r2SCAN+rVV10 gives Mg/Si co-substituted AlN in the layered hexagonal phase, kept flat, with cation-site fractions of 25% and 25%, respectively (fully relaxed Al₂₄Mg₁₂Si₁₂N₄₈ supercell, one special quasi-random structure) (remark: not checked against measurements) an energy difference from the wurtzite phase, E − E_wurtzite of 268.1 meV per formula unit.